First-principles data

GaSb4Te7 [P-3m1] by r2SCAN+rVV10 -> density of states at the Fermi level with spin-orbit coupling 0.27 per eV per atom
CrPdTe6 [P-1] by r2SCAN+rVV10 -> density of states at the Fermi level with spin-orbit coupling 0.41 per eV per atom
Ag2Au5Zn4 [P-1] by r²SCAN -> density of states at the Fermi level with spin-orbit coupling 0.26 per eV per atom
Sn3Mg5Cs2 [I4/mmm] by r²SCAN -> density of states at the Fermi level with spin-orbit coupling 0.30 per eV per atom
UNiNaSe3 [Cmcm] by r²SCAN -> density of states at the Fermi level with spin-orbit coupling 0.40 per eV per atom
Pt5RhZr2 [Pbam] by r²SCAN -> density of states at the Fermi level with spin-orbit coupling 0.45 per eV per atom, cohesion energy calculated with SO coupling 6.33 eV per atom
AuCuO2 [C2/m] by r²SCAN -> density of states at the Fermi level with spin-orbit coupling 0.46 per eV per atom
PbPtTh [F-43m] by r²SCAN -> density of states at the Fermi level with spin-orbit coupling 0.007 per eV per atom